First-principles data

Within PBEsol, Zn4SSeTe2 (space group I-42m) is found to have a median optical excitation energy of 4.791 eV and a harmonic average of the effective mass of holes over crystal directions of 0.210 mₑ.